DFT results

Task: estimate the PBE+D3 result for C6Si5Sn in P3m1 ((0001) biaxial strain, ε = +2.25%).
Answer: directional harmonic mean hole mass ⟨1/mh*⟩⁻¹ 0.636 m0

Q: What does LDA+U give for CrFeO3 in R3c (+1% biaxial strain in the (0001) plane)?
A: The maximum atom-resolved spin moment is 4.109 Bohr magnetons.

Task: estimate the PBE+D3(BJ) result for AlBN2 in P-6m2 (at 4.5 GPa).
Answer: cell volume per atom 10.8 Å3/atom

Task: estimate the DFT-PBEsol result for Cu6MoS8Sn in Pm ((001) biaxial strain, ε = -1%).
Answer: energy difference ΔE with respect to the unstrained lattice 1.494 meV/atom and average in-plane normal stress (+ tensile, − compressive) -1.208 GPa

Q: What does DFT-PBE give for a 2D slab of Sb2SnTe4 (biaxially strained in plane by +3%)?
A: The theoretical direct gap Eg,dir is 0.832 eV.

Task: estimate the DFT-PBEsol result for YB12 (yttrium dodecaboride) in Fm-3m.
Answer: E_form -0.26 eV/atom

Task: estimate the DFT-PBE result for CaRuO2Se in P4/mmm (at 15 GPa).
Answer: cell volume per atom 14.5 Å3/atom

Q: What does r2SCAN+rVV10 give for GaVS2Se2 in Pm?
A: The net magnetization is 0.10 Bohr magnetons per atom.